First-principles data

With r2SCAN+rVV10//rev-vdW-DF2, we obtain for H2O* → OH* + H* on Mo(110) precovered with 8.9 Cl/nm² (slab area 1.12 × 10⁻¹⁴ cm² per cell) (remark: not checked against measurements; the layer rearranges into a higher form than its reference, and a lower one may exist) a ΔrE for separately adsorbed species of -0.98 eV.